DFT results

formula, symmetry, case, method, work function [eV]
(11-20)-oriented PtCo2Ir surface, #166, 4.0 Å thick layer, PBEsol, 4.91
MgTaRh2, P4/mmm, "(110) surface, 10.7 Å film", PBEsol+SOC, 4.50